Simulation summary

| Compound | Symmetry | Case | Theory | Result |
|---|---|---|---|---|
| Mg5Se3S2 | R-3m, #166 | - | r2SCAN meta-GGA | average volume per atom 19.3 Å3/atom |
| ZrGe3 | Cmcm, #63 | compare: mixture | BEEF-vdW against the same mixture relaxed again | E(compound) − E(competing-phase mixture) in BEEF-vdW 92 meV/atom |
| TiTcO4 | P-421m, #113 | - | r2SCAN+U | bulk modulus K 243 GPa |
| In2GeTe | P-4m2, #115 | without spin polarization | r2SCAN+rVV10 | mass density 5.55 g/cm³; cohesion energy 3.17 eV/atom |